a BaTiO3/BaZrO3 superlattice (perovskite structure, (001) orientation) (1 and 1 cation planes in turn, stress-free, space group Amm2, pseudocubic axes a ≤ b) was studied in PBEsol (remark: the same calculation in r2SCAN+rVV10 missed its lab check; the cell is polar, so this may be a frozen ferroelectric's response; its symmetry isn't settled), where its soft-mode frequency along a equals 120 cm-1, its soft-mode frequency along b equals 120 cm-1, its soft-mode frequency along c equals 124 cm-1, its soft-mode share of the ionic permittivity along a equals 0.24, its soft-mode share of the ionic permittivity along b equals 0.24 and its soft-mode share of the ionic permittivity along c equals 0.48.
Within LDA, Ruddlesden-Popper Sr4Ti3O10 with 1 La for Sr and 1 Sc for Ti in 2 formula units (lowest arrangement found, stress-free, space group P1, the ideal Ruddlesden-Popper cell's axes a ≤ b) (remark: the same calculation in r2SCAN+rVV10 missed its lab check; the Ruddlesden-Popper cell can't hold tilts that may lower it; the cell is polar, so this may be a frozen ferroelectric's response) is found to have a soft-mode frequency along a of 114 cm-1, a soft-mode frequency along b of 114 cm-1, a soft-mode frequency along c of 190 cm-1, a soft-mode share of the ionic permittivity along a of 0.17, a soft-mode share of the ionic permittivity along b of 0.13 and a soft-mode share of the ionic permittivity along c of 0.14.
an anatase cell of 16 TiO2 units with 4 of its Ti sites occupied by P and 1 left vacant (lowest-energy configuration found, zero stress, space group P1, axes of the ideal anatase cell with a ≤ b) was studied in LDA (remark: the same calculation in r2SCAN+rVV10 missed its lab check), where its soft-mode frequency along a equals 441 cm-1, its soft-mode frequency along b equals 97 cm-1, its soft-mode frequency along c equals 410 cm-1, its soft-mode share of the ionic permittivity along a equals 0.13, its soft-mode share of the ionic permittivity along b equals 0.17 and its soft-mode share of the ionic permittivity along c equals 0.07.
perovskite BaTiO3:Sr,Hf (1 Sr_Ba + 1 Hf_Ti per 8 f.u.) (stress-free crystal modeled by one SQS with R3m symmetry, pseudocubic lattice constants a ≤ b ≤ c) was studied in r²SCAN+rVV10 (remark: this method missed its lab check; the cell is polar, so this may be a frozen ferroelectric's response), where its soft-mode frequency along a equals 170 cm-1, its soft-mode frequency along b equals 170 cm-1, its soft-mode frequency along c equals 170 cm-1, its soft-mode share of the ionic permittivity along a equals 0.16, its soft-mode share of the ionic permittivity along b equals 0.16 and its soft-mode share of the ionic permittivity along c equals 0.16.
perovskite CaTiO3:Nd,Al (2 Nd_Ca + 2 Al_Ti per 8 f.u.) (single SQS, zero stress, space group Pm, pseudocubic axes a ≤ b ≤ c) was studied in PBEsol (remark: the same calculation in r2SCAN+rVV10 missed its lab check; the perovskite cell's tilts and polarity may come from its cation order; the cell is polar, so this may be a frozen ferroelectric's response), where its soft-mode frequency along a equals 49 cm-1, its soft-mode frequency along b equals 135 cm-1, its soft-mode frequency along c equals 110 cm-1, its soft-mode share of the ionic permittivity along a equals 0.84, its soft-mode share of the ionic permittivity along b equals 0.47 and its soft-mode share of the ionic permittivity along c equals 0.34.
perovskite BaZrO3:La,N (1 La_Ba + 1 N_O per 8 f.u.) (zero-stress geometry in P1, lowest-energy atomic arrangement found, axes chosen so that apc ≤ bpc ≤ cpc) was studied in LDA (remark: the same calculation in r2SCAN+rVV10 missed its lab check; functionals disagree on whether it's polar; the cell is polar, so this may be a frozen ferroelectric's response), where its soft-mode frequency along a equals 25 cm-1, its soft-mode frequency along b equals 25 cm-1, its soft-mode frequency along c equals 207 cm-1, its soft-mode share of the ionic permittivity along a equals 0.38, its soft-mode share of the ionic permittivity along b equals 0.42 and its soft-mode share of the ionic permittivity along c equals 0.19.
Within r²SCAN+rVV10, 16-formula-unit rock-salt MgO supercell with 2 Al_Mg and 1 V_Mg (zero-stress geometry in I4/mmm, lowest-energy atomic arrangement found, axes chosen so that apc ≤ bpc ≤ cpc) (remark: this method missed its lab check) is found to have a soft-mode frequency along a of 139 cm-1, a soft-mode frequency along b of 304 cm-1, a soft-mode frequency along c of 304 cm-1, a soft-mode share of the ionic permittivity along a of 0.77, a soft-mode share of the ionic permittivity along b of 0.11 and a soft-mode share of the ionic permittivity along c of 0.11.
a SrZrO3/BaZrO3 superlattice (perovskite structure, (111) orientation) (1 and 1 cation planes in turn, stress-free, space group Pmn21, pseudocubic axes a ≤ b ≤ c) was studied in LDA (remark: the same calculation in r2SCAN+rVV10 missed its lab check; the cell is polar, so this may be a frozen ferroelectric's response), where its soft-mode frequency along a equals 116 cm-1, its soft-mode frequency along b equals 127 cm-1, its soft-mode frequency along c equals 127 cm-1, its soft-mode share of the ionic permittivity along a equals 0.13, its soft-mode share of the ionic permittivity along b equals 0.13 and its soft-mode share of the ionic permittivity along c equals 0.13.
perovskite BaTiO3:Ta,N (1 Ta_Ti + 1 N_O per 8 f.u.) (lowest-energy configuration found, zero stress, space group Cm, pseudocubic axes with a ≤ b ≤ c) was studied in PBEsol (remark: the same calculation in r2SCAN+rVV10 missed its lab check; the cell is polar, so this may be a frozen ferroelectric's response), where its soft-mode frequency along a equals 158 cm-1, its soft-mode frequency along b equals 158 cm-1, its soft-mode frequency along c equals 160 cm-1, its soft-mode share of the ionic permittivity along a equals 0.18, its soft-mode share of the ionic permittivity along b equals 0.18 and its soft-mode share of the ionic permittivity along c equals 0.19.
perovskite-type BaZrO3 co-doped on the Zr sublattice with 1 Mg and 2 Nb per 8 formula units (zero-stress geometry in P4/m, lowest-energy atomic arrangement found, axes chosen so that apc ≤ bpc ≤ cpc) was studied in LDA (remark: the same calculation in r2SCAN+rVV10 missed its lab check), where its soft-mode frequency along a equals 81 cm-1, its soft-mode frequency along b equals 81 cm-1, its soft-mode frequency along c equals 116 cm-1, its soft-mode share of the ionic permittivity along a equals 0.12, its soft-mode share of the ionic permittivity along b equals 0.12 and its soft-mode share of the ionic permittivity along c equals 0.40.
perovskite BaTiO3 with 2 N substituting for O and 1 O vacancy per 8 formula units (zero-stress geometry in P1, lowest-energy atomic arrangement found, axes chosen so that apc ≤ bpc ≤ cpc) was studied in PBEsol (remark: the same calculation in r2SCAN+rVV10 missed its lab check; the cell is polar, so this may be a frozen ferroelectric's response), where its soft-mode frequency along a equals 77 cm-1, its soft-mode frequency along b equals 167 cm-1, its soft-mode frequency along c equals 154 cm-1, its soft-mode share of the ionic permittivity along a equals 0.73, its soft-mode share of the ionic permittivity along b equals 0.26 and its soft-mode share of the ionic permittivity along c equals 0.22.
TiO2 (anatase, 16 f.u.) with Ti partially replaced by 1 La and 1 Sb (lowest-energy configuration found, zero stress, space group P1, axes of the ideal anatase cell with a ≤ b) was studied in PBEsol (remark: the same calculation in r2SCAN+rVV10 missed its lab check; functionals give different space groups; the cell is polar, so this may be a frozen ferroelectric's response), where its soft-mode frequency along a equals 252 cm-1, its soft-mode frequency along b equals 124 cm-1, its soft-mode frequency along c equals 359 cm-1, its soft-mode share of the ionic permittivity along a equals 0.12, its soft-mode share of the ionic permittivity along b equals 0.16 and its soft-mode share of the ionic permittivity along c equals 0.12.
perovskite SrTiO3:Ca,Hf (6 Ca_Sr + 6 Hf_Ti per 8 f.u.) (one quasirandom arrangement, vanishing stress tensor, sp. gr. P1, pseudocubic directions labeled so that a ≤ b ≤ c) was studied in r²SCAN+rVV10 (remark: this method missed its lab check; the perovskite cell's tilts and polarity may come from its cation order; the cell is polar, so this may be a frozen ferroelectric's response; omits the quantum motion that keeps real SrTiO3 non-polar), where its soft-mode frequency along a equals 137 cm-1, its soft-mode frequency along b equals 192 cm-1, its soft-mode frequency along c equals 190 cm-1, its soft-mode share of the ionic permittivity along a equals 0.16, its soft-mode share of the ionic permittivity along b equals 0.16 and its soft-mode share of the ionic permittivity along c equals 0.07.
perovskite-type SrHfO3 co-doped on the Hf sublattice with 1 In and 1 Nb per 8 formula units (zero-stress geometry in P-1, lowest-energy atomic arrangement found, axes chosen so that apc ≤ bpc ≤ cpc) was studied in LDA (remark: the same calculation in r2SCAN+rVV10 missed its lab check), where its soft-mode frequency along a equals 132 cm-1, its soft-mode frequency along b equals 193 cm-1, its soft-mode frequency along c equals 209 cm-1, its soft-mode share of the ionic permittivity along a equals 0.16, its soft-mode share of the ionic permittivity along b equals 0.17 and its soft-mode share of the ionic permittivity along c equals 0.16.
Within LDA, (Y + W)-doped rutile TiO2 (16-f.u. cell, Ti sites substituted with 2 Y and 1 W) (lowest-energy configuration in the search, zero-stress geometry, symmetry P1, a ≤ b along the parent rutile axes) (remark: the same calculation in r2SCAN+rVV10 missed its lab check; the rutile cell can't hold a distortion that may lower it; the cell is polar, so this may be a frozen ferroelectric's response; undoped rutile TiO2 comes out much too soft) is found to have a soft-mode frequency along a of 51 cm-1, a soft-mode frequency along b of 97 cm-1, a soft-mode frequency along c of 58 cm-1, a soft-mode share of the ionic permittivity along a of 0.11, a soft-mode share of the ionic permittivity along b of 0.28 and a soft-mode share of the ionic permittivity along c of 0.31.
Within LDA, CdHfO3 (perovskite) (fully relaxed, R3c, pseudocubic setting, a ≤ b ≤ c) (remark: the same calculation in r2SCAN+rVV10 missed its lab check) is found to have a soft-mode frequency along a of 180 cm-1, a soft-mode frequency along b of 180 cm-1, a soft-mode share of the ionic permittivity along a of 0.13 and a soft-mode share of the ionic permittivity along b of 0.13.
SrTiO3 perovskite (2 Er_Ti + 1 O vacancy per 8 f.u.) (zero-stress geometry in P1, lowest-energy atomic arrangement found, axes chosen so that apc ≤ bpc ≤ cpc) was studied in LDA (remark: the same calculation in r2SCAN+rVV10 missed its lab check; the cell is polar, so this may be a frozen ferroelectric's response; omits the quantum motion that keeps real SrTiO3 non-polar), where its soft-mode frequency along a equals 159 cm-1, its soft-mode frequency along b equals 193 cm-1, its soft-mode frequency along c equals 171 cm-1, its soft-mode share of the ionic permittivity along a equals 0.16, its soft-mode share of the ionic permittivity along b equals 0.10 and its soft-mode share of the ionic permittivity along c equals 0.17.
Within PBEsol, a periodic stack of TiO2 and ZrO2 (101) layers sharing one rutile lattice (alternating 3 and 1 cation planes, zero stress, space group P21/c, ideal rutile axes) (remark: the same calculation in r2SCAN+rVV10 missed its lab check; the rutile cell can't hold a distortion that may lower it; undoped rutile TiO2 comes out much too soft) is found to have a soft-mode frequency along a of 20 cm-1, a soft-mode frequency along b of 38 cm-1, a soft-mode frequency along c of 20 cm-1, a soft-mode share of the ionic permittivity along a of 0.84, a soft-mode share of the ionic permittivity along b of 0.66 and a soft-mode share of the ionic permittivity along c of 0.87.
Within PBEsol, a (111) superlattice of perovskite BaTiO3 and BaSnO3 (3 and 1 cation planes in turn, stress-free, space group C2, pseudocubic axes a ≤ b ≤ c) (remark: the same calculation in r2SCAN+rVV10 missed its lab check; functionals disagree on whether it's polar; the cell is polar, so this may be a frozen ferroelectric's response) is found to have a soft-mode frequency along a of 44 cm-1, a soft-mode frequency along b of 44 cm-1, a soft-mode frequency along c of 44 cm-1, a soft-mode share of the ionic permittivity along a of 0.95, a soft-mode share of the ionic permittivity along b of 0.38 and a soft-mode share of the ionic permittivity along c of 0.38.